DFT results

Crystal	Space group	System	Theory	Total energy per atom referenced to zero strain [meV per atom]	Longitudinal stress in uniaxial tension (+) or compression (−) [GPa]
KScSTe	R3m	-1.5% uniaxial strain along [11-20]	MACE-MPA-0+D3(BJ) (machine-learned potential)	1.162	-0.942